Simulation summary

According to r²SCAN+rVV10, amorphous Hf-Zr-Mg-Al-O (cation ratio Hf:Zr:Mg:Al = 31:24:23:22) (remark: a learned potential made the glass) has a harmonic phonon specific heat at 500 K of 0.505 J g⁻¹ K⁻¹ and a harmonic phonon specific heat at 600 K of 0.524 J g⁻¹ K⁻¹.
According to r²SCAN+rVV10, amorphous Hf77Si15Zr8 oxynitride with 42% N (remark: a learned potential made the glass) has an average Z*(Hf) of 4.84 e, an average Z*(N) of -3.12 e, an average Z*(O) of -2.58 e, an average Z*(Si) of 3.53 e and an average Z*(Zr) of 4.92 e.